ZnGa2SiN4 in No. 31 by r²SCAN => effective hole mass mh* along the direction of largest mass 1.95 m_e, VB1–VB2 splitting at the VBM 0.42 eV, smallest vertical gap to the next band up among states near the conduction band edge 2.23 eV, minimum splitting between the top two valence bands near the VBM 0.01 eV